Simulation summary

Within r²SCAN, Ni3P (P1) is found to have an a of 4.327 Å, a lattice constant b of 6.633 Å and a length of lattice vector c of 6.633 Å.
Mo3Pt2Cu3 (P-4m2) was studied in vdW-DF3-opt1, where its average DOS within approximately ±0.4 eV of the Fermi level equals 0.668 states/eV per atom.
Within GGA-PBEsol, the (110) surface of Y5PtZn4 (P4/mmm) (10.0 Å film) is found to have a calculated Eg of 0.00 eV.
Within r²SCAN+SOC, the (110) surface of MgSc2In (Pmmm) (7.7 Å film) is found to have a surface energy of 1.15 J m-2.
Within r²SCAN, Ni3S4 (I4_1/amd) is found to have an a of 6.638 Å and a length of lattice vector c of 9.385 Å.
A Co atom occupying a Cu lattice site (Co_{Cu}) in CuGa5 (I4/mcm) (on 1 of 4 sublattice sites) was studied in r²SCAN, where its a equals 6.328 Å, its length of lattice vector c equals 9.789 Å, its average of the 10 shortest interatomic distances from the doping site equals 2.541 Å and its relative variation of the volume per atom equals -2.060 %.
Within r²SCAN, Sc2AuAg3 (P4mm) is found to have a V/N of 18.5 A^3/atom.
a (101)-oriented HfTa4Si3 surface (I4/mcm) (d_slab = 9.0 Å) was studied in HSE, where its calculated Eg equals 0.00 eV.